Computed values

| compound | functional | remark | formation energy relative to SiH₄(g), HBr(g) and H₂(g) [eV] |
|---|---|---|---|
| SiHBr adsorbed on Si-terminated ZrSi2(021) (axes c < a < b) | rev-vdW-DF2 | this method missed its lab check | -1.70 |